With r2SCAN, we obtain for Mn4VN5 (I4/m) a bulk modulus of 229 GPa.